We ran optB88-vdW on strontium scandate [C2/m] (remark: doubtful: it includes the strain energy of another functional's geometry) and found that its energy of formation is -3.50 eV/atom.